## GdFeO3-type YTiO3(001) surface, 10.4 Å film
DFT-LDA results
mean distance to the nearest neighbour: 1.999 Å
distance between the film's outermost nuclei: 9.348 Å
shortest distance between two atoms: 1.838 Å

## hcp Y(10-10) surface (space group P6_3/mmc), 12.5 Å film
DFT (PBEsol) results
mean distance to the nearest neighbour: 3.424 Å
distance between the film's outermost nuclei: 10.23 Å
shortest distance between two atoms: 3.374 Å

## Cs2GeI6 (space group Fm-3m), (111) surface, 13.1 Å film
DFT (PBEsol) results
mean distance to the nearest neighbour: 3.020 Å
distance between the film's outermost nuclei: 9.702 Å
shortest distance between two atoms: 2.752 Å

## monoclinic BaLa2HfO6(001) surface (space group P2_1/c), 13.1 Å film
DFT (PBEsol) results
mean distance to the nearest neighbour: 2.179 Å
distance between the film's outermost nuclei: 12.50 Å
shortest distance between two atoms: 2.015 Å